DFT results

1. Cd8S3SeTe4 in P3m1: PET-OMat-S (machine-learned potential) elastic constant C44 11.65 GPa, Poisson's ratio (Hill average) 0.349, longitudinal speed of sound in a polycrystal 3.363 km/s, transverse speed of sound in a polycrystal 1.618 km/s, elastic Debye temperature 171.4 K
2. ordered InAs0.8Sb0.2 in I-4, no. 82, sheared by +2.4% between the [001] and [110] axes: r2SCAN meta-GGA energy relative to the unstrained cell 1.859 meV/atom, shear stress 0.843 GPa
3. GaAl6Sb7 in I-4m2, no. 119: DFT-LDA electron effective mass 0.20 electron masses
4. MnCo2Sn in Fm-3m, +2.25% shear strain between [110] and [001]: DFT-LDA computed band gap 0.0 eV
5. ordered AlP0.5As0.25Sb0.25 in R3m, no. 160: DFT (PBEsol) formation energy -0.4 eV per atom
6. TiSn3Te3S5 in Pm, no. 6: rVV10 bulk modulus 28 GPa
7. SrAgZn2Sn in Imm2, no. 44: r2SCAN+rVV10+SOC volume 22 Å³ per atom
8. SnSb2S2Te2 in R3m: DFT-LDA elastic constant C44 31.53 GPa, Poisson's ratio (Hill average) 0.260